DFT results

- cubic ZnZr3N (Pm-3m, #221): MS1 density of states within about 0.2 eV of the Fermi level 0.502 states/eV per atom